Simulation summary

| Crystal | Symmetry | Theory | Result |
|---|---|---|---|
| Na3Ca2NpS6 | C2/m, no. 12 | r²SCAN | spin splitting between the valence band edges 0.58 eV; opposite-spin conduction band edge above the CBM 0.89 eV |
| Sr3Pd3In8 | Immm, no. 71 | r²SCAN | ε2^inter(3 eV) 12; ε2^inter(5 eV) 4.9 |
| SrCrAsO6 | P312, no. 149 | r²SCAN+U | elastic constant C11 261 GPa; elastic constant C12 133 GPa; elastic constant C13 55.8 GPa; elastic constant C33 131 GPa; elastic constant C44 40.7 GPa; elastic constant C15 -24.6 GPa |
| Na4Cd3PaO8 | R-3m, no. 166 | r²SCAN | DOS at the Fermi level (SOC included) 0.30 per eV per atom |
| MgI2·H2O | Pnma, no. 62 | r²SCAN+rVV10 | average volume per atom 21.3 Å^3/atom |
| Cu3AlSe4 | I-42m, no. 121 | r²SCAN | ε2^inter(0.5 eV) 41; ε2^inter(0.75 eV) 18; ε2^inter(1 eV) 6.5; ε2^inter(1.25 eV) 3.1; ε2^inter(1.5 eV) 1.2; ε2^inter(2 eV) 0.59 |
| BaCuTe2S4 | I-42m, no. 121 | r²SCAN | lightness (L*) 64; a* 8; CIELAB b* 5; colour coordinate C* (CIELAB) 10 |
| YBiSn2O7 | Imma, no. 74 | r²SCAN | shear modulus μ 90.6 GPa; modulus of elasticity in tension 233 GPa; ν 0.29; density ρ 7.41 g/cm3; bulk modulus 181 GPa; universal elastic anisotropy (AU) 0.01 |
| Ti4PtZn3 | Pmma, no. 51 | r²SCAN | avg. Bader charge (Ti) 1.13 e; avg. Bader charge (Pt) -2.12 e; avg. Bader charge (Zn) -0.80 e |
| RbKTeO3 | P321 | r²SCAN | energy above the hull (EAH) 0.0 meV/atom; cohesive energy Ec 3.69 eV/atom; density ρ 3.89 g/cm3; SOC-corrected formation energy -1.619 eV/atom |
| CaY2Pd | Cmcm, no. 63 | r²SCAN | average volume per atom 29.1 Å^3/atom |
| Ag3Ga2Al | Pmmn, no. 59 | r²SCAN | plasma energy ħω_p 6.16 eV; r.m.s. Fermi speed 9.87 ×10⁵ m/s; ρ0λ product 13.5 ×10⁻¹⁶ Ω m²; smallest principal plasma frequency 5.60 eV; largest principal value of ωp 6.43 eV; resistivity–mean free path product along the best axis 12.5 ×10⁻¹⁶ Ω m² |
| Y3Pd4P4 | Immm, no. 71 | r²SCAN | ratio of absorption cross-section to particle volume for a small sphere suspended in water at wavelengths of 400 to 700 nm 13 μm²/μm³; ratio of absorption cross-section to particle volume for a small sphere suspended in water at wavelengths of 700 to 1350 nm 7.4 μm²/μm³ |
| full-Heusler Fe2TaAl | Fm-3m, no. 225 | r²SCAN | elastic constant C11 451 GPa; elastic constant C12 133 GPa; elastic constant C44 164 GPa |
| Li3Co3(PO4)4 | P1, no. 1 | r²SCAN+U shifted to the HSE06 gap | refractive index extrapolated to infinite wavelength 1.89; electronic part of the relative permittivity (εel) 3.56; n(589 nm) 2.04; optical birefringence (λ → ∞) 0.088; birefringence (λ = 589 nm) 0.121; direct absorption onset at α = 1 μm⁻¹ 2.51 eV |
| Cs6HBr2Cl3 | C2/m | HSE | computed energy gap 4.20 eV |
| Li2CoCr2O6 | C2/m, no. 12 | HSE | computed energy gap 0.00 eV |
| Ca4BiO(PO4)3 | P21/m, no. 11 | r²SCAN | electric field gradient (EFG) Vzz at bismuth nuclei -89.8 ×10²¹ V/m²; EFG asymmetry parameter η at the Bi site 0.05; magnitude of the Bi quadrupole coupling constant 917 MHz; position of the highest-frequency peak in the bismuth NQR spectrum 153 MHz |
| SrCuInTe3 | P21/m, no. 11 | r²SCAN+rVV10 | energy above the hull (EAH) 84 meV/atom; cohesive energy Ec 3.52 eV/atom; density ρ 6.04 g/cm3; SOC-corrected formation energy -0.812 eV/atom |
| La2Rh3Ir3B4 | P2/m, no. 10 | r²SCAN | spectral reflectance R(λ) at 450 nm 44 %; spectral reflectance R(λ) at 550 nm 50 %; spectral reflectance R(λ) at 633 nm 56 %; spectral reflectance R(λ) at 650 nm 57 % |
| AgMg(CO3)2 | P-1, no. 2 | GW (G0W0 from r²SCAN) | computed energy gap 2.31 eV |
| SmNi2Ge2 | I4/mmm, no. 139 | r²SCAN | mean Sm Bader volume 17.9 Å3; mean Ni Bader volume 13.8 Å3; mean Ge Bader volume 18.0 Å3 |
| TbAl2Si2 | P-3m1 | r²SCAN | (ρλ)_max (worst transport axis) 99.8 ×10⁻¹⁶ Ω m² |
| Zr6WGa2 | P-62m, no. 189 | r²SCAN | first-neighbor distance r(Zr–W) 2.72 Å; first-neighbor distance r(Zr–Ga) 2.85 Å |